{"compound": "Cs₂Pt(NO₃)₅", "space_group": "P3₂21, No. 154", "method": "DFT (r2SCAN)", "Pt spin moment magnitude (with SOC) [μ_B]": 0.49, "total spin moment M_spin with spin–orbit coupling (SOC) [μB per formula unit]": 0.99}
{"compound": "NiPdTe₂", "space_group": "Immm, No. 71", "method": "r²SCAN+rVV10", "Ni spin moment magnitude (with SOC) [μ_B]": 0.60, "Pd spin moment magnitude (with SOC) [μ_B]": 0.19}
{"compound": "W₂O₃I₄", "space_group": "P2/m, No. 10", "method": "r²SCAN+U+rVV10", "W spin moment magnitude (with SOC) [μ_B]": 0.41}
{"compound": "Bi12NiO20", "space_group": "I23", "method": "DFT (r2SCAN)", "Ni spin moment magnitude (with SOC) [μ_B]": 1.96, "total spin moment M_spin with spin–orbit coupling (SOC) [μB per formula unit]": 3.99}
{"compound": "TiOI", "space_group": "Pmmn, No. 59", "method": "r²SCAN+U+rVV10", "Ti spin moment magnitude (with SOC) [μ_B]": 0.70, "total spin moment M_spin with spin–orbit coupling (SOC) [μB per formula unit]": 1.00}